First-principles data

rev-vdW-DF2 gives the elementary step SiHI₂* → SiHI* + I* on RuSi(110) (CsCl structure, Ru/Si termination) precovered with 14.4 Si nm⁻² (slab area 0.97 × 10⁻¹⁴ cm² per cell) (remark: this method missed its lab check on clean surfaces' barriers; the surface itself rearranges) a reverse barrier referenced to the products adsorbed separately of 0.53 eV.
RPBE//rev-vdW-DF2 predicts that CH₂OH on ruthenium(101̄5) with a chd precoverage of 1.2 per nm² (1.69 nm² cell, chd: 1,3-cyclohexadiene) (remark: the same calculation in rev-vdW-DF2 missed its lab check on clean surfaces; the clean surface's cell may differ in width) has a change in adsorption energy relative to the clean surface (positive = weaker binding) of 0.33 eV.
HSE predicts that B on Si's site next to N on O's site in HfSiO4 (I41/amd) (charge +3, spin 1/2, about C1 symmetry, nucleus: O with 1 N at 1.17 Å and 2 Hf at 2.43 to 2.59 Å, 1.17 Å from the atom with the most spin) has a ¹⁷O A-tensor eigenvalue of smallest magnitude of 27.0 MHz, a ¹⁷O principal hyperfine coupling constant (middle by magnitude) of 40.7 MHz, a largest-magnitude principal value of the ¹⁷O hyperfine tensor of -102 MHz and a core correction A_1c to the ¹⁷O Fermi-contact hyperfine coupling of 31.3 MHz.
r²SCAN gives Mn substituting for Sc at the coincidence interface of Al3Sc(111) with Si-terminated 3C-SiC(111) (substituting on the most compressed Sc site, one solute atom per 1.16 nm², matched at 4:13 surface cells, rotated by 13.9°, SiC strained by 4.1% and 4.1%) (remark: not checked against measurements; an idealized interface, with no sites tried inside the SiC) a segregation energy relative to a substitutional site in bulk Al₃Sc (negative = favorable segregation) of -1.41 eV.
dielectric-dependent r2SCAN hybrid on r2SCAN geometries gives interstitial N at the 90° Shockley partial in C (Fd-3m) (Burgers vector 1/6⟨112⟩, line along ⟨110⟩, glide plane (111), core structure: glide set, with the double-period reconstruction, one defect per 10.1 Å of line) (remark: the same calculation in r2SCAN missed its lab check in Si; the core shifts or is rebuilt, so it depends on the defects' spacing) a defect–dislocation binding energy at midgap E_F, q = +1 at the core and q = 0 in the bulk, positive for attraction of 5.60 eV.
r²SCAN gives an interstitial K atom (Kᵢ) in B-niobium pentoxide (C2/c) (remark: this charge state isn't settled) a shortest K–O separation, defect charge 0 of 2.23 Å.
LAK on r2SCAN geometries gives a Ga atom (neighbours O at 1.84, 1.85 and 1.89 Å; nearest metal Zn at 2.94 Å; 1.62 Å from the defect) with the most spin in its sphere at an O vacancy with one H 3.2 Å away (charge 0; as H on metal; the missing O was bonded to 2 Ga and 1 Zn; the metals nearest to the vacant site are Ga at 1.6 Å, Zn at 1.7 Å, Zn at 2.6 Å, Ga at 3.1 Å and Ga at 3.2 Å) in a-GaZnO (Ga:Zn = 1:1) (remark: not checked against measurements; a learned potential made the glass; the isotropic part lacks core polarization; this form is never the stable one in HSE06) a ⁶⁹Ga isotropic HFC constant of 2011 MHz, a principal hyperfine parameter A_ii(⁶⁹Ga), smallest by absolute value of 1931 MHz, an intermediate-magnitude ⁶⁹Ga A-tensor principal component of 1932 MHz and a largest-magnitude principal value of the ⁶⁹Ga hyperfine tensor of 2169 MHz.
rev-vdW-DF2 gives an ordered monolayer of the phosphonic acid C2H7O3P (R-PO(OH)2 → RPO3H* + H*, R = ethyl, H* on a surface anion) on bare AlN(10-10) (3.24 molecules per nm², 1 per cell) (remark: protons moved, so the layer isn't quite the equation's product) a mean number of surface anchoring bonds of 2 per molecule and a mean molecule–substrate oxygen–aluminum bond distance of 1.76 Å.
r2SCAN+rVV10 predicts that C₂H₄ adsorbed on the bare (111) facet of Al (coverage 0.91 × 10¹⁴ cm⁻², molecular state) (remark: some Bader basins are ill defined) has a Bader charge on the adsorbate (net, positive for electron loss) of -1.30 e.
harmonic transition-state theory on r2SCAN+rVV10//rev-vdW-DF2 gives O loss from adsorbed HCOOH to give CHOH* and O* on Ir(111) after preadsorption of 1.9 C5H5 per nm² (slab area 1.61 × 10⁻¹⁴ cm² per cell) (remark: the same calculation in rev-vdW-DF2 missed its lab check on clean surfaces' barriers; the layer has a lower arrangement that the search missed) a log10 of the forward rate constant in s⁻¹ at 200 °C of 3.6, a log10 of the forward rate constant in s⁻¹ at 300 °C of 5.0, a log10 of the forward rate constant in s⁻¹ at 400 °C of 6.1 and a common logarithm of the rate constant of the back reaction in s⁻¹ per site, at 300 °C and unit coverages of 6.2.
r²SCAN predicts that an O atom (bonded to 1 Ga and 3 Zn; 2.66 Å from the defect) at interstitial H (charge +1; as a hydroxyl; nearest metals Ga at 2.3 Å, Zn at 2.4 Å, Zn at 2.5 Å, Zn at 2.5 Å and Ga at 2.9 Å) in a-InGaZnO₄ at a low density of 5.53 g/cm³ (remark: not checked against measurements; a learned potential made the glass; without the cell's charged background, about 0.2 eV higher per unit of positive charge; with the core hole its sign may differ) has an initial-state O 1s core-level shift (CLS) from the mean O binding energy in the defect-free film of -0.67 eV and an O 1s binding energy shift without final-state effects, relative to the same atom in the absence of the defect of 0.05 eV.
r2SCAN+rVV10//rev-vdW-DF2 predicts that Si₂Cl₆ on Si-terminated C54 TiSi₂(111) with a preadsorbed chlorine density of 8.8 × 10¹⁴ atoms/cm² (slab area 1.36 × 10⁻¹⁴ cm² per cell) (remark: the same calculation in rev-vdW-DF2 missed its lab check on clean surfaces; the surface itself rearranges; the layer rearranges into a lower form than its reference; the layer has a lower arrangement that the search missed; the search may have missed a lower arrangement of the layer; may include a further rebuilding of the surface) has an adsorption energy, with more negative values meaning stronger binding of -0.49 eV and a change in adsorption energy relative to the clean surface (positive = weaker binding) of 0.01 eV.